| Compound | Symmetry | Method | Result |
|---|---|---|---|
| La3TlH | Pm-3m | DFT (r2SCAN) | theoretical density 7.64 g/cc; E_hull (compound itself excluded from the hull) 72 meV atom⁻¹; cohesive energy 3.65 eV atom⁻¹; density of states at the Fermi level 0.71 per eV per atom |
| Sc2HfSe4 | Cmmm | DFT-PBEsol | theoretical density 6.44 g/cc; density of states at the Fermi level 0.43 per eV per atom |
| Pb2BrCl3 | R3m | DFT (r2SCAN) | theoretical density 5.54 g/cc |
| GaGeS | R-3m, no. 166 | DFT (r2SCAN) | theoretical density 4.22 g/cc; cohesive energy 3.69 eV atom⁻¹ |
| Li₃ZrN₂ | R-3m, no. 166 | DFT (r2SCAN) | theoretical density 3.47 g/cc; E_hull (compound itself excluded from the hull) 65 meV atom⁻¹; cohesive energy 4.36 eV atom⁻¹; density of states at the Fermi level 0.09 per eV per atom |
| Y₃AsS₂ | R-3m, no. 166 | DFT (r2SCAN) | theoretical density 4.91 g/cc; E_hull (compound itself excluded from the hull) 95 meV atom⁻¹; density of states at the Fermi level 0.31 per eV per atom |
| TaPt₂ | Cmcm, no. 63 | DFT (r2SCAN) | theoretical density 19.62 g/cc; E_hull (compound itself excluded from the hull) -77 meV atom⁻¹; cohesive energy 7.26 eV atom⁻¹; density of states at the Fermi level 0.35 per eV per atom |
| Ga₃AsS₂ | P3m1, no. 156 | DFT (r2SCAN) | theoretical density 4.25 g/cc; E_hull (compound itself excluded from the hull) 71 meV atom⁻¹; cohesive energy 3.48 eV atom⁻¹ |
| Y₂ScMg₄Ir₃ | P4/mbm, no. 127 | DFT (r2SCAN) | theoretical density 7.19 g/cc; cohesive energy 4.47 eV atom⁻¹; density of states at the Fermi level 0.771 per eV per atom |
| AuTiTe5 | Cmcm | r2SCAN+rVV10 | theoretical density 6.87 g/cc; E_hull (compound itself excluded from the hull) 27 meV atom⁻¹; cohesive energy 3.40 eV atom⁻¹; density of states at the Fermi level 0.18 per eV per atom |
| LaNiH4 | Cmcm | DFT (r2SCAN) | theoretical density 5.87 g/cc; E_hull (compound itself excluded from the hull) -12 meV atom⁻¹; cohesive energy 3.54 eV atom⁻¹; density of states at the Fermi level 0.17 per eV per atom |
| SnNb₂S₄ | R-3m, no. 166 | DFT (r2SCAN) | theoretical density 4.96 g/cc; E_hull (compound itself excluded from the hull) 44 meV atom⁻¹; cohesive energy 5.07 eV atom⁻¹; density of states at the Fermi level 0.56 per eV per atom |